Calculations on Sc5O5N (C2/m) with DFT-r2SCAN yield a B0 of 180 GPa.
Calculations on Co2Al9 (P21/c, No. 14) with DFT-r2SCAN yield a B0 of 116 GPa.